Computed values

detailed balance with unit sticking on RPBE//rev-vdW-DF2 gives cyclo-[C(C(CH$_2$)(CH$_3$))CHCHC(CH$_3$)CHCH] on Ru(10$\bar{1}$1) (remark: the same calculation in rev-vdW-DF2 missed its lab check on binding energies) a log10 of the desorption rate constant in s⁻¹ (200 °C) of 3.8, a log10 of the desorption rate constant in s⁻¹ (300 °C) of 6.7 and a log10 of the desorption rate constant in s⁻¹ (400 °C) of 8.7.
detailed balance with unit sticking on RPBE//rev-vdW-DF2 predicts that MoF$_5$(ads) on Mo(321) (remark: the same calculation in rev-vdW-DF2 missed its lab check on binding energies; some starts fell apart, so it may be short-lived) has a log10 of the desorption rate constant in s⁻¹ (200 °C) of -15.2, a log10 of the desorption rate constant in s⁻¹ (300 °C) of -9.3 and a log10 of the desorption rate constant in s⁻¹ (400 °C) of -5.2.
detailed balance with unit sticking on RPBE//rev-vdW-DF2 predicts that MoBr4 adsorbed on Si-terminated tetragonal MoSi2(112) (remark: the same calculation in rev-vdW-DF2 missed its lab check on binding energies) has a log10 of the desorption rate constant in s⁻¹ (200 °C) of 4.2, a log10 of the desorption rate constant in s⁻¹ (300 °C) of 6.6 and a log10 of the desorption rate constant in s⁻¹ (400 °C) of 8.2.
detailed balance with unit sticking on r2SCAN+rVV10//rev-vdW-DF2 predicts that cyclo[CH2CH2CH2CH2CH2CH2] adsorbed on Rh(111) (remark: the same calculation in rev-vdW-DF2 missed its lab check on binding energies; the slab's lower magnetic state isn't used) has a log10 of the desorption rate constant in s⁻¹ (200 °C) of 5.4, a log10 of the desorption rate constant in s⁻¹ (300 °C) of 7.1 and a log10 of the desorption rate constant in s⁻¹ (400 °C) of 8.3.